Calculated properties

Within DFT-HSE06, the (11-20) surface of PdCu2Sn2 (P-6m2) (4.4 Å film) is found to have a calculated band-gap energy of 0.0 eV.

Ru5GeSi4 (P4/mmm) was studied in DFT-HSE06, where its calculated band-gap energy equals 0.0 eV.

The (100) surface plane of Ti2VO6 (No. 58) (4.7 Å film) was studied in HSE12s, where its calculated band-gap energy equals 3.0 eV.

The (11-20) surface plane of LaFe2Si (No. 166) (6.1 Å film) was studied in r2SCAN+rVV10, where its calculated band-gap energy equals 0.0 eV.

KRbNbBr2I4 (No. 5) was studied in DFT-PBEsol, where its calculated band-gap energy equals 0.0 eV.

The (100) surface of In5P4As (I-4) (14.0 Å film) was studied in DFT-HSE06, where its calculated band-gap energy equals 1.5 eV.

The (110) surface plane of TiIrCoAl (No. 99) (8.5 Å film) was studied in SG4, where its calculated band-gap energy equals 0.0 eV.

Within DFT (LDA), the (010) surface of BiIn3S6 (P21/m) (3.9 Å film) is found to have a calculated band-gap energy of 1.7 eV.